Computed values

Zn2Ni4Y2La in C2/m, No. 12 by PBEsol -> DOS near EF (about ±0.4 eV) 0.695 states/eV per atom
ordered Ta0.5Nb0.5W1.75Mo0.25 in P3m1, No. 156, Ti_{Nb} defect (14-fold site), sublattice concentration 1/6 by GAM (remark: doubtful) -> DOS near EF (about ±0.4 eV) 0.578 states/eV per atom